Simulation summary

Compound, Space group, System, Theory, Remark, Result
ScCuBa2O4, P4/mmm, -, HSE, -, calculated energy band gap 3.45 eV
cubic indium phosphide (110)/trigonal barium zincate (01-12) stack, -, -, r2SCAN+rVV10 with HSE06 band edges, -, hole barrier from InP into BaZnO2 1.29 eV; electron barrier from BaZnO2 into InP -1.31 eV
fcc platinum (100) on top of orthorhombic scandium(III) sulfide (111), -, -, r2SCAN+rVV10 with HSE06 band edges, this method failed a lab check: a barrier's change between two metals on one substrate, electron injection barrier 0.489 eV; hole injection barrier 1.44 eV
tetragonal tin (101) deposited on tetragonal zirconium dihydride (101), -, -, r2SCAN+rVV10, -, interfacial work of separation 1.75 J m⁻²; minimum interfacial distance 2.77 Å; Φ(Sn) − Φ(ZrH2) 0.261 eV
Pm-3m ScPt(110) on Fd-3m LiGa(100), -, -, r2SCAN+rVV10, -, interfacial work of separation 1.93 J m⁻²; minimum interfacial distance 2.41 Å; Φ(ScPt) − Φ(LiGa) -0.0836 eV
hexagonal tungsten mononitride (10-10) on top of rhombohedral indium monoselenide (0001), -, -, r2SCAN+rVV10 with HSE06 band edges, this method failed a lab check: a barrier's change between two metals on one substrate, electron injection barrier 0.519 eV; hole injection barrier 0.605 eV
Ir2Zr2Ca, I4/mmm, (101) surface, r²SCAN, -, specific surface energy 1.52 J m⁻²
amorphous SiO2/HfO2 with an oxide layer of Zr, -, -, r²SCAN, a learned potential made the glass, added thickness 2.63 Å; (E − E_crystalline oxide) per cation 0.368 eV